DFT results

r2SCAN meta-GGA gives Cl solute at a Σ17 [001](410) symmetric tilt GB in fcc Cu (one solute atom per 0.79 nm²) (remark: this method missed its lab check) an impurity segregation energy from substitutional solution in bulk copper, energetically most favourable site (negative if bound) of -1.29 eV.